Calculated properties

Crystal  Space group  System  Functional  Remark  Result
WCo4Al5  #123  -  PBEsol  -  mean density of states in a window of roughly ±0.2 eV centred on EF 0.557 states/eV per atom; degree of spin polarisation around EF 8.31 %; shear modulus (VRH average) 73.82 GPa; Hill Young's modulus EH 196.3 GPa; elastic stiffness constant C11 321.6 GPa; elastic stiffness constant C12 102.0 GPa
Mo4IrRhNi2  P4/mmm  -  HSE06  -  mean density of states in a window of roughly ±0.2 eV centred on EF 0.493 states/eV per atom; shear modulus (VRH average) 129.9 GPa; Hill Young's modulus EH 339.9 GPa; elastic stiffness constant C11 388.4 GPa; elastic stiffness constant C12 286.1 GPa; elastic stiffness constant C13 214.2 GPa
Pt2NiAl3  P-4m2  at 8 GPa  r2SCAN  -  mean density of states in a window of roughly ±0.2 eV centred on EF 0.455 states/eV per atom
Zr3TiC2Sn2  #156  +1.2% uniaxial strain along [11-20]  optB86b-vdW  -  mean density of states in a window of roughly ±0.2 eV centred on EF 0.444 states/eV per atom
PtNb2Se6  #12  -0.8% biaxial strain in the (010) plane  r2SCAN+D3(BJ)  -  mean density of states in a window of roughly ±0.2 eV centred on EF 0.173 states/eV per atom; strain energy Es 1.145 meV/atom; mean in-plane stress (negative in compression) -0.926 GPa
Fe6NO  #148  -  r2SCAN  -  mean density of states in a window of roughly ±0.2 eV centred on EF 0.525 states/eV per atom; degree of spin polarisation around EF -50.89 %; largest atomic spin magnetic moment 2.924 μB
Zr4RuSi4  #12  +2.4% shear strain between [010] and [001]  TM  -  mean density of states in a window of roughly ±0.2 eV centred on EF 0.469 states/eV per atom
V2Sn  #139  -  BLYP  -  mean density of states in a window of roughly ±0.2 eV centred on EF 0.696 states/eV per atom; avg. Fermi velocity vF 3.098 10⁵ m/s
UAl3  Pm-3m  +2.25% uniaxial strain along [001], other dimensions held  LDA  not the ground state  mean density of states in a window of roughly ±0.2 eV centred on EF 1.607 states/eV per atom; degree of spin polarisation around EF 40.76 %; largest atomic spin magnetic moment 1.686 μB
CoPdSe3  #161  -  r2SCAN  -  mean density of states in a window of roughly ±0.2 eV centred on EF 0.627 states/eV per atom
Mg3Y2Co2  #12  +1.5% biaxial strain in the (010) plane  PBEsol  -  mean density of states in a window of roughly ±0.2 eV centred on EF 0.783 states/eV per atom; strain energy Es 1.532 meV/atom; mean in-plane stress (negative in compression) 0.810 GPa
TaV5C4  #83  -  BLYP  -  mean density of states in a window of roughly ±0.2 eV centred on EF 0.544 states/eV per atom
Cu2AuGaSe4  I-42m  -2% biaxial strain in the (100) plane  PBEsol  doubtful: the average over energy may be far from the value at the Fermi level itself, and can even change the other way  mean density of states in a window of roughly ±0.2 eV centred on EF 0.570 states/eV per atom
CrIr3  #221  +2.25% shear strain between [110] and [001]  LDA  -  mean density of states in a window of roughly ±0.2 eV centred on EF 0.742 states/eV per atom; avg. Fermi velocity vF 5.531 10⁵ m/s; degree of spin polarisation around EF 35.03 %; largest atomic spin magnetic moment 1.308 μB
WV4C5  P3m1  -  r2SCAN  -  mean density of states in a window of roughly ±0.2 eV centred on EF 0.560 states/eV per atom
TaTiCo3Cu  #160  +1.6% uniaxial strain along [0001]  r2SCAN  -  mean density of states in a window of roughly ±0.2 eV centred on EF 1.198 states/eV per atom; strain energy Es 3.225 meV/atom; applied uniaxial stress (σ > 0 for tension) 4.896 GPa
CeLi2Zn3  P6/mmm  -  LDA  -  mean density of states in a window of roughly ±0.2 eV centred on EF 2.025 states/eV per atom; degree of spin polarisation around EF 62.45 %; largest atomic spin magnetic moment 0.685 μB
CaPtAs2  #63  on the lattice of BaPtAs2  r2SCAN  -  mean density of states in a window of roughly ±0.2 eV centred on EF 0.370 states/eV per atom
Ti3ZrO  #221  -  r2SCAN  -  mean density of states in a window of roughly ±0.2 eV centred on EF 0.701 states/eV per atom; shear modulus (VRH average) 72.38 GPa; Hill Young's modulus EH 186.2 GPa; elastic stiffness constant C11 208.8 GPa; elastic stiffness constant C12 113.4 GPa; elastic stiffness constant C44 95.75 GPa
PtSe2  #58  -  r2SCAN+SOC  -  mean density of states in a window of roughly ±0.2 eV centred on EF 0.461 states/eV per atom
CrIr3Ru2  #38  -  vdW-DF-cx  -  mean density of states in a window of roughly ±0.2 eV centred on EF 0.769 states/eV per atom
BaLuCuFeO5  #99  -  LDA  not the ground state  mean density of states in a window of roughly ±0.2 eV centred on EF 0.418 states/eV per atom; degree of spin polarisation around EF -32.36 %; largest atomic spin magnetic moment 3.078 μB
SrAg3Ga  #107  on the lattice of SrZn3Ga  WC  -  mean density of states in a window of roughly ±0.2 eV centred on EF 0.449 states/eV per atom
AgCu2GaTe4  #121  +2% biaxial strain in the (001) plane  AM05  -  mean density of states in a window of roughly ±0.2 eV centred on EF 0.604 states/eV per atom
Lu2RuIr  #225  on the lattice of Sc2RuIr  TASK  -  mean density of states in a window of roughly ±0.2 eV centred on EF 0.329 states/eV per atom; avg. Fermi velocity vF 10.06 10⁵ m/s
C40 TiSi2  #180  -  LDA  -  mean density of states in a window of roughly ±0.2 eV centred on EF 0.397 states/eV per atom
Co3Pd5  #123  -  r2SCAN  -  mean density of states in a window of roughly ±0.2 eV centred on EF 0.784 states/eV per atom; degree of spin polarisation around EF -64.13 %; largest atomic spin magnetic moment 2.231 μB; M_orb for the most magnetic atomic species 0.101 μB
Sc2Pd2Pb  #127  +3% biaxial strain in the (110) plane, other dimensions held  HSE06  -  mean density of states in a window of roughly ±0.2 eV centred on EF 0.407 states/eV per atom; strain energy Es 22.52 meV/atom; mean in-plane stress (negative in compression) 5.652 GPa
Heusler ScPt2Al  -  -  PBEsol  -  mean density of states in a window of roughly ±0.2 eV centred on EF 0.440 states/eV per atom; avg. Fermi velocity vF 7.279 10⁵ m/s
MnRePt6Ni  #42  -  r2SCAN  doubtful  mean density of states in a window of roughly ±0.2 eV centred on EF 0.670 states/eV per atom; degree of spin polarisation around EF -25.93 %; largest atomic spin magnetic moment 3.785 μB
WTe3  #63  +5.4% shear strain between [001] and [100]  r2SCAN+rVV10  -  mean density of states in a window of roughly ±0.2 eV centred on EF 0.370 states/eV per atom; strain energy Es 14.42 meV/atom; shear stress σs 3.298 GPa
TaWCo6  #25  -2% biaxial strain in the (001) plane  PBEsol  -  mean density of states in a window of roughly ±0.2 eV centred on EF 0.964 states/eV per atom; degree of spin polarisation around EF -4.21 %; largest atomic spin magnetic moment 0.556 μB; strain energy Es 14.72 meV/atom; mean in-plane stress (negative in compression) -10.37 GPa